Simulation summary

Compound & Space group & Functional & Average volume per atom [Å³/atom] \\
\hline
rhombohedral KSrYB2O6 & R3m, No. 160 & hybrid DFT (HSE06) & 13 \\
rhombohedral magnesium scandium nitride (MgSc6N7) & R-3, No. 148 & DFT (r2SCAN) & 11 \\
monoclinic BaGeSi5N8 & Cm, No. 8 & hybrid DFT (HSE06) & 12 \\
trigonal LiCuAl intermetallic & P3m1, No. 156 & DFT (r2SCAN) & 13 \\